Computed values

AlAuFeMn [F-43m, cubic] by PBEsol → density 10.33 g/cc, ⟨dNN⟩ 2.595 Å, unit cell dimension a 5.993 Å, average Au-site bond length (8 nearest neighbors) 2.595 Å
AlYN2 [C2/m, monoclinic] by PBE (remark: without LO-TO splitting) → top zone-centre optical mode 782 cm-1